First-principles data

The reaction Sr-O + H2O → Sr-OH + H-O of one molecule with one Sr-O bond in non-crystalline SrTiO3 (at one 2.65 Å bond picked as typical, with the attacked Sr bonded to 7 O, and the leaving O to 1 Ti and 3 Sr at angles of 101°, 116° and 125° to the bond, before the molecule comes) was studied in r²SCAN+rVV10 (remark: a learned potential made the glass), where its Bader atomic charge Q of the attacked strontium centre equals 1.66 e and its Bader charge q(O) of the leaving atom equals -1.32 e.